{"compound": "atomic Si adsorbed on Si-terminated NbSi2(10-12) precovered with 3.9 N per nm²", "system": "slab cell with a surface area of 1.53 nm²", "method": "optB88-vdW//rev-vdW-DF2", "remark": "the same calculation in rev-vdW-DF2 missed its lab check on clean surfaces; the surface itself rearranges; the layer rearranges into a lower form than its reference; the search may have missed a lower arrangement of the layer", "E_f (vs. SiH4(g), H2(g)) [eV]": 0.21, "change in adsorbate binding energy from the clean surface (positive = weakened, negative = strengthened) [eV]": 0.46}
{"compound": "SiHI2 adsorbed on Ni/Si-terminated NiSi(111) precovered with 7.8 Ni per nm²", "system": "1.16 nm² cell", "method": "optB88-vdW//rev-vdW-DF2", "remark": "the same calculation in rev-vdW-DF2 missed its lab check on clean surfaces; an adsorbate has partly split; an adsorbed state may be short-lived", "formation energy E_f with respect to gaseous HI, SiH4 and H2 [eV]": -4.20}
{"compound": "a-InGaZnO (In:Ga:Zn = 3:1:2) with one O atom replaced by F", "system": "fourfold oxygen site, In–O bonds of 2.08, 2.16, 2.20 and 2.28 Å before substitution, εF at the CBM, ½F2 and ½O2 as references", "method": "DD-PBE0", "remark": "a learned potential made the glass; not checked against measurements; one site in one model", "E_form, charge state +1 [eV]": -0.41}
{"compound": "Si vacancy near the relaxed Si0.5Ge0.5(001)/SiO2 interface", "system": "8.9 Å deep on the Si0.5Ge0.5 side of interface 2, 2 Ge + 2 Si nearest neighbours, EF = E_VBM(Si0.5Ge0.5), referenced to elemental Si", "method": "r²SCAN", "remark": "one site in one model; a nearby site is lower; a lower state of another sort isn't counted; not checked against measurements", "E_form(q = -3) [eV]": 4.84}
{"compound": "Al(CH3)2/Al-terminated RuAl(100) with an Cl precoverage of 5.6 nm⁻²", "system": "slab cell with a surface area of 1.07 nm²", "method": "rev-vdW-DF2", "remark": "this method missed its lab check on clean surfaces; the search may have missed a lower arrangement of the layer", "formation energy relative to Al(s), CH4(g) and H2(g) [eV]": -0.25, "change in adsorbate binding energy from the clean surface (positive = weakened, negative = strengthened) [eV]": -1.10}
{"compound": "SiICH3(ads) on the mixed Si–Ti termination of C54-TiSi2(131) (unit cell edges a < b < c)", "method": "r2SCAN+rVV10//rev-vdW-DF2", "remark": "the same calculation in rev-vdW-DF2 missed its lab check", "energy of formation from CH4(g), SiH4(g), HI(g) and H2(g) [eV]": -1.92}
{"compound": "interstitially incorporated C close to where the Al2O3 film meets the 4H-SiC(0001) substrate", "system": "3.6 Å into the 4H-SiC from interface 2, the C face, (000-1), of 4H-SiC against Al2O3, bonded to 1 C + 3 Si at charge +2, bonded to 1 C + 3 Si at charge -2, Fermi level at the VBM of 4H-SiC, against graphite", "method": "HISS", "remark": "one site in one model; not checked against measurements", "E_form(q = +2) [eV]": 1.19, "E_form(q = -1) [eV]": 6.06}
{"compound": "a-In-Al-Zn-O (In:Al:Zn = 3:1:2) containing an H_i defect", "system": "average over sites, Fermi energy at the conduction band bottom, with respect to ½H2", "method": "HSE06 (relaxed in HSE06)", "remark": "a learned potential made the glass; not checked against measurements; some of its traps are shallow in r2SCAN, and may ionise in a larger cell", "E_form, charge state -1 [eV]": 0.44}
{"compound": "NH2NH adsorbed on Ru(10-15) precovered with 2.4 Me-amd per nm²", "system": "1.69 nm² cell, Me-amd: N,N'-dimethylacetamidinate", "method": "RPBE//rev-vdW-DF2", "remark": "the same calculation in rev-vdW-DF2 missed its lab check on clean surfaces", "E_f (vs. NH3(g), H2(g)) [eV]": 2.43}
{"compound": "CCH2CHCC adsorbed on Ir(100)", "method": "optB88-vdW//rev-vdW-DF2", "remark": "the same calculation in rev-vdW-DF2 missed its lab check", "E_f (vs. CH4(g), H2(g)) [eV]": 4.54}
{"compound": "atomic hydrogen adsorbed on the Mo(321) surface with 1.8 preadsorbed acetylacetonate ligands per nm²", "system": "1.67 nm² cell, acac: acetylacetonate", "method": "optB88-vdW//rev-vdW-DF2", "remark": "the same calculation in rev-vdW-DF2 missed its lab check on clean surfaces; the layer has a lower arrangement that the search missed", "formation energy E_f with respect to gaseous H2 [eV]": -0.74}
{"compound": "Al(N(CH3)2)(dmap) adsorbed on Al-terminated Ni2Al3(10-11)", "system": "dmap: 1-dimethylamino-2-propoxide", "method": "rev-vdW-DF2", "remark": "this method missed its lab check", "formation energy relative to Al(s), CH4(g), H2O(g), NH3(g) and H2(g) [eV]": 2.45}
{"compound": "Cu(C2H4) adsorbed on Al/Cu-terminated θ-CuAl2(101)", "method": "r2SCAN+rVV10//rev-vdW-DF2", "remark": "the same calculation in rev-vdW-DF2 missed its lab check", "formation energy relative to Cu(s), CH4(g) and H2(g) [eV]": 1.88}
{"compound": "cyclo[CCH(O)CH2CH2CHCHCH2CH2]* on Rh(100)", "method": "r2SCAN+rVV10//rev-vdW-DF2", "remark": "the same calculation in rev-vdW-DF2 missed its lab check", "formation energy E_f with respect to gaseous H2O, CH4 and H2 [eV]": 6.77}
{"compound": "CCCCC* on Al/Cu-terminated η2-CuAl(001), Miller indices in the b < c < a setting", "method": "r2SCAN+rVV10//rev-vdW-DF2", "remark": "the same calculation in rev-vdW-DF2 missed its lab check", "E_f (vs. CH4(g), H2(g)) [eV]": 10.60}
{"compound": "CH2CHCH2 adsorbed on Si-terminated NiSi2(111) precovered with 7.8 Si per nm²", "system": "1.15 nm² cell", "method": "rev-vdW-DF2", "remark": "this method missed its lab check on clean surfaces; the surface itself rearranges", "E_f (vs. CH4(g), H2(g)) [eV]": 1.79, "change in adsorbate binding energy from the clean surface (positive = weakened, negative = strengthened) [eV]": -0.41}
{"compound": "a-In-Ga-Zn-O (In:Ga:Zn = 4:1:1) containing an O_i defect", "system": "at a site where it rests at charge 0 as a peroxide ion, with O bonded to Ga at 2.00 Å, In at 2.26 Å, Zn at 2.30 Å, and O bonded to Zn at 1.99 Å, Ga at 2.03 Å, In at 2.28 Å, Fermi level at the conduction band minimum, against ½O2", "method": "r²SCAN", "remark": "a learned potential made the glass; not checked against measurements, and a related check on crystals missed; one site in one model; includes a lasting rearrangement of the glass", "E_form, charge state 0 [eV]": 1.01, "E_form, charge state -2 [eV]": -0.70}
{"compound": "Mo vacancy near the interface of amorphous HfO2 on monolayer MoS2", "system": "3.0 Å into the monolayer MoS2 from interface 1, at a site bonded to 6 S, Fermi level at the VBM of monolayer MoS2, against bcc Mo", "method": "HISS", "remark": "one site in one model; includes a wider rearrangement of the stack; not converged with the cell's size; a hybrid's energy for a metal is a doubtful reference; not checked against measurements", "E_form(q = +4) [eV]": 4.16, "E_form(q = +2) [eV]": 4.87}
{"compound": "Co(CH3N(CH2)CH2CH2N(CH3)CH3)* on Co/Si-terminated CoSi2(110)", "method": "r2SCAN+rVV10//rev-vdW-DF2", "remark": "the same calculation in rev-vdW-DF2 missed its lab check", "ΔEf [Co(s), CH4(g), NH3(g), H2(g) reference] [eV]": 4.35}
{"compound": "interstitial Si near the interface of Si4O5N2 on Si(001)", "system": "0.3 Å into the amorphous Si4O5N2 from interface 1, bonded to 1 N + 3 Si at charge +2, bonded to 1 O + 2 Si at charge -2, Fermi level at the VBM of Si, against Si", "method": "HISS", "remark": "one site in one model; includes a wider rearrangement of the stack; the defect moves or rebonds away from this site; not checked against measurements", "E_form(q = -2) [eV]": 5.50}
{"compound": "atomic H on H-precovered (17.9 nm⁻²) Co/Si-terminated CoSi(100)", "system": "slab cell with a surface area of 1.17 nm²", "method": "r2SCAN+rVV10//rev-vdW-DF2", "remark": "the same calculation in rev-vdW-DF2 missed its lab check on clean surfaces; the slab's lower magnetic state isn't used", "formation energy E_f with respect to gaseous H2 [eV]": -0.10, "change in adsorbate binding energy from the clean surface (positive = weakened, negative = strengthened) [eV]": 0.18}
{"compound": "a Si vacancy near the interface of SiO2 on 4H-SiC(1-100)", "system": "1.1 Å into the 4H-SiC from interface 2, at a site bonded to 3 C + 1 O, Fermi level at the VBM of 4H-SiC, against Si", "method": "r²SCAN", "remark": "one site in one model; includes a wider rearrangement of the stack; its rebonding leaves an atom further out short of a bond; a broken-symmetry spin state; not checked against measurements", "E_form(q = -1) [eV]": 9.33, "E_form(q = -2) [eV]": 11.24}
{"compound": "Hf replacing Ga near the interface of an amorphous HfO2 layer on amorphous InGa3Zn2O8", "system": "1.4 Å into the amorphous InGa3Zn2O8 from interface 1, at a site bonded to 5 O, Fermi level at the VBM of amorphous InGa3Zn2O8, against hcp Hf and α-Ga", "method": "HSE", "remark": "one site in one model; includes a wider rearrangement of the stack; not converged with the cell's size; a hybrid's energy for a metal is a doubtful reference; not checked against measurements", "E_form(q = +1) [eV]": -8.42}
{"compound": "CHCHCHCCH surface species on a NiAl(100) slab with aluminum termination", "method": "RPBE//rev-vdW-DF2", "remark": "the same calculation in rev-vdW-DF2 missed its lab check", "E_f (vs. CH4(g), H2(g)) [eV]": 5.66}
{"compound": "an O vacancy near the interface of amorphous SiO2 on monolayer MoS2", "system": "4.1 Å into the amorphous SiO2 from interface 1, at a site bonded to 2 Si, Fermi level at the VBM of monolayer MoS2, against O2 molecules", "method": "HISS", "remark": "one site in one model; includes a wider rearrangement of the stack; not checked against measurements", "E_form(q = +2) [eV]": 6.25}
{"compound": "CHNCH/Pt(111) adsorption system", "method": "optB88-vdW//rev-vdW-DF2", "remark": "the same calculation in rev-vdW-DF2 missed its lab check", "formation energy E_f with respect to gaseous CH4, NH3 and H2 [eV]": 2.93}
{"compound": "O vacancy defect near the interface of an amorphous SiO2 film with a β-Ga2O3(-201) substrate", "system": "3.7 Å into the β-Ga2O3 from interface 1, at a site bonded to 3 Ga, Fermi level at the VBM of β-Ga2O3, against O2 molecules", "method": "r²SCAN", "remark": "one site in one model; not converged with the cell's size; not checked against measurements", "E_form(q = +1) [eV]": 2.95}
{"compound": "interstitial In near the interface of amorphous HfO2 on amorphous InGaZn4O7", "system": "6.8 Å into the amorphous InGaZn4O7 from interface 1, bonded to 5 O at charge +3, Fermi level at the VBM of amorphous InGaZn4O7, against tetragonal In", "method": "HISS", "remark": "one site in one model; includes a wider rearrangement of the stack; the defect moves or rebonds away from this site; not converged with the cell's size; a hybrid's energy for a metal is a doubtful reference; not checked against measurements", "E_form(q = +3) [eV]": -8.93}
{"compound": "interstitial hydrogen near the interface between amorphous Al2O3 and monolayer MoS2", "system": "0.3 Å into the monolayer MoS2 from interface 2, bonded to 1 O at charge +1, bonded to 1 S at charge -1, Fermi level at the VBM of monolayer MoS2, against H2 molecules", "method": "HISS", "remark": "one site in one model; includes a wider rearrangement of the stack; its depth differs with its charge; not checked against measurements", "E_form(q = +1) [eV]": -3.94}
{"compound": "Hf(NH2)Cp adsorbed on Hf/N-terminated HfN(100)", "method": "rev-vdW-DF2", "remark": "this method missed its lab check", "ΔEf [Hf(s), CH4(g), NH3(g), H2(g) reference] [eV]": 2.86}
{"compound": "a-In-Ga-Zn-O (In:Ga:Zn = 3:2:1) containing an O_i defect", "system": "site in which it sits as a peroxide ion with charge 0, the two O atoms having In neighbours at 2.13, 2.27 Å and at 2.23, 2.25, 2.34 Å respectively, Fermi level at E_CBM, μ_O = ½E_tot(O2)", "method": "r²SCAN", "remark": "a learned potential made the glass; not checked against measurements, and a related check on crystals missed; a single hole may be bound too weakly; one site in one model", "E_form, charge state -1 [eV]": 0.18}
{"compound": "O at an interstitial site in a-In2O3", "system": "site hosting a peroxo group at defect charge 0, each O bound to two In (2.12, 2.20 Å for one and 2.17, 2.21 Å for the other), Fermi level at the bottom of the conduction band, with respect to 1/2 O2", "method": "HSE", "remark": "a learned potential made the glass; not checked against measurements, and a related check on crystals missed; one site in one model; includes a lasting rearrangement of the glass", "E_form, charge state -2 [eV]": -0.35}